DFT results

At the r2SCAN+rVV10 level, a gain peak (mostly the O-H stretch of weakly hydrogen-bonded OH bonded to Si; the lower in wavenumber of 2 such) in the infrared difference spectrum (after less before, reacting groups only, field normal to the surface, 20 cm-1 line width) of the step O-MoCl4* + SiH4 → O-MoHCl3* + SiH3Cl (earlier: MoCl5 binds at O-H and loses Cl as HCl) on SiO2(101) (α-cristobalite, 4.9 single silanols/nm²) (cell area 1.6 nm²) (remark: not checked against measurements; noisy force constants; the product may have lower forms) shows an integrated absorption intensity A gained per cell, as for one IR line of equal height of 71 km/mol.
According to r2SCAN+rVV10, a gain peak (mostly the O-H stretch of OH bonded to Si) in the infrared difference spectrum (after less before, reacting groups only, field normal to the surface, 20 cm-1 line width) of the step O-H* + O-MoO2Cl* → (O)2MoO2* + HCl (earlier: MoO2Cl2 binds at O-H and loses Cl as HCl) on silicon (100)-(2×1) surface with one OH group and one hydrogen atom per dimer and the groups lined up on one side of the row (cell area 1.2 nm²) (remark: not checked against measurements; the product may have lower forms) has an integrated absorption intensity A gained per cell, as for one IR line of equal height of 19 km/mol.
According to r2SCAN+rVV10, a gain peak (mostly the symmetric C-H stretch of CH3 bonded to C) in the infrared difference spectrum (after less before, reacting groups only, field normal to the surface, 20 cm-1 line width) of the step Ru(EtCp)2 → C14H17Ru* + H* (Ru(EtCp)2 dissociates at a C-H bond of an ethyl's CH3) on Ir(111)-(2×2)-O (fcc hollow, 1/4 ML) (cell area 1.0 nm²) (remark: not checked against measurements; the product may have lower forms) has an integrated absorption intensity A gained per cell, as for one IR line of equal height of 1.6 km/mol.
At the r2SCAN+rVV10 level, a gain peak (mostly the C-H stretch of CH3 bonded to N; the highest in wavenumber of 4 such) in the infrared difference spectrum (after less before, reacting groups only, field normal to the surface, 20 cm-1 line width) of the step Ta(NMe2)5 → Ta(NMe2)4* + NMe2* on Ru(0001) (clean) (cell area 1.0 nm²) (remark: not checked against measurements; the product may have lower forms) shows an integrated absorption intensity A gained per cell, as for one IR line of equal height of 6.4 km/mol.
At the r2SCAN+rVV10 level, a gain peak (mostly the antisymmetric C-H stretch of CH3 bonded to Si) in the infrared difference spectrum (after less before, reacting groups only, field normal to the surface, 20 cm-1 line width) of the step O-H* + SiMe3(NMe2) → O-SiMe3* + HNMe2 on hydroxylated hexagonal La2O3(0001) surface with 10.0 OH/nm² (cell area 1.2 nm²) (remark: not checked against measurements; one of several forms of this termination; the product may have lower forms) shows an integrated absorption intensity A gained per cell, as for one IR line of equal height of 28 km/mol.
According to r2SCAN+rVV10, a gain peak (mostly the C-H stretch of CH3 bonded to N; the higher in wavenumber of 2 such) in the infrared difference spectrum (after less before, reacting groups only, field normal to the surface, 20 cm-1 line width) of the step SiMe3(NMe2) → SiMe3* + NMe2* on Rh(111) (clean) (cell area 1.0 nm²) (remark: not checked against measurements; the product may have lower forms) has an integrated absorption intensity A gained per cell, as for one IR line of equal height of 33 km/mol.
According to r2SCAN+rVV10, a gain peak (mostly the bend of NH bonded to two Si) in the infrared difference spectrum (after less before, reacting groups only, field normal to the surface, 20 cm-1 line width) of the step N-H* + N-Hf(NH2)3* → (N)2Hf(NH2)2* + NH3 (earlier: HfCl4 binds at N-H and loses Cl as HCl, then NH3 replaces the grafted group's Cl with NH2, releasing HCl (three times)) on β-Si3N4(0001) functionalized with NH2 at 6.0/nm² and NH at 6.0/nm² (cell area 1.5 nm²) (remark: not checked against measurements; the product may have lower forms) has an integrated absorption intensity A gained per cell, as for one IR line of equal height of 11 km/mol.
At the r2SCAN+rVV10 level, a gain peak (mostly the twist of CH2 bonded to C and N) in the infrared difference spectrum (after less before, reacting groups only, field normal to the surface, 20 cm-1 line width) of the step O-H* + Hf(NEtMe)4 → O-Hf(NEtMe)3* + HNEtMe on Ge(100)-(2×1), with one OH and one H on each dimer, and every OH on the same side of the row (1.3 nm² cell) (remark: not checked against measurements; the product may have lower forms) shows an integrated absorption intensity A gained per cell, as for one IR line of equal height of 7.4 km/mol.